Calculated properties

With r2SCAN, we obtain for AlAuSc (space group No. 190) a calculated band gap with spin-orbit coupling of 0.00 eV.
Calculations on Pt9TiHf2 (space group No. 123) with r2SCAN yield a calculated band gap with spin-orbit coupling of 0.00 eV.
Calculations on BaRu2Sb2 (space group I4/mmm) with HSE06 yield a calculated band gap with spin-orbit coupling of 0.00 eV.
Calculations on TaIrRhO6 (space group No. 102) with r2SCAN yield a calculated band gap with spin-orbit coupling of 0.00 eV.
Calculations on V2Rh9Ir (space group P4/mmm) with r2SCAN yield a calculated band gap with spin-orbit coupling of 0.00 eV.
With r2SCAN+rVV10, we obtain for La6Sb3AsSe2 (space group No. 12) a calculated band gap with spin-orbit coupling of 0.00 eV.
Calculations on IrRhCoV (space group No. 47) with r2SCAN yield a calculated band gap with spin-orbit coupling of 0.00 eV.
Calculations on VBiAgO5 (space group No. 15) with HSE06 yield a calculated band gap with spin-orbit coupling of 0.00 eV.